[r2SCAN meta-GGA] Zn at the Σ3 (112)[1-10] symmetric tilt grain boundary in fcc Cu, substituting on the most open Cu site, one solute atom per 0.63 nm² (remark: this method missed its lab check): impurity segregation energy with respect to the substitutional position in bulk Cu (negative = attractive) = -0.07 eV